When La3UZr2N6 (space group No. 12) is calculated with DFT-HSE06, the sizes of the largest moments within atomic spheres (U) is 0.92 μB.
We ran DFT-r2SCAN on Sc3RuSi3 (space group No. 62) and found that its elastic constant (C44) is 90.5 GPa, its elastic constant (C55) is 94.6 GPa and its elastic constant (C66) is 84.6 GPa.